CuC2NH2Br (P-1), (01-1) surface, ending in H over Br, from the bulk band edges by HSE06 => ionization potential 5.45 eV
MgCd2Se2S(110) surface (Cmc21, No. 36), MgCdSeS-terminated, with CdSe beneath, from the bulk band edges by r²SCAN+rVV10 => ionization potential 6.21 eV
B-Nb2O5(100) surface, O-terminated, with Nb beneath, from the bulk band edges by HSE06 => ionization potential 8.72 eV; vs lab value: Nb2O5 (phase not stated): ionisation energy 7.79 eV
C20H26CoF8N4O10(100) surface (P-1, No. 2), H-terminated, with H (out of OH), C, CH, a half layer of H, N, C (out of CH2), N (out of CN), H, a half layer of C4H4, C (out of CN), 2 H (out of CH2), a half layer of H, H, 2 H, O (out of OH), 2 O and F beneath, from the bulk band edges by HSE06 => ionization potential 4.97 eV